At the PBEsol+DMFT level, molybdenum at the silicon position (Mo_Si) in wurtzite-stannite HgCu2SiS4 (1 in 4) shows a largest screened d-shell local moment in the paramagnetic phase of 1.574 μ_B and a largest instantaneous d-electron local moment of 2.175 μ_B. According to PBEsol+DMFT, nitrogen at the oxygen position (N_O) (next to 1 Ti) in Ti2Sr3O6 [I4/mmm] (16.7% N) has a largest screened d-shell local moment in the paramagnetic phase of 0.305 μ_B and a largest instantaneous d-electron local moment of 1.300 μ_B. At the PBEsol+DMFT level, the (001) Co4MnGe6 surface [I-42m] (4.3 Å film) shows a largest screened d-shell local moment in the paramagnetic phase of 3.963 μ_B and a largest instantaneous d-electron local moment of 4.030 μ_B. According to PBEsol+DMFT, the (10-10) VRbBr3 surface [P63/mmc] (6.3 Å film) has a largest screened d-shell local moment in the paramagnetic phase of 2.968 μ_B and a largest instantaneous d-electron local moment of 3.051 μ_B.